Computed values

orthorhombic VCoNi2Si5 (100) [Imm2], 3.8 Å thin film; r2SCAN; conduction band minimum below the vacuum level 4.5 eV
ZrSn3Te7S [Pm]; LDA; electronic density of states near the Fermi level (within about 0.4 eV) 0.580 states/eV per atom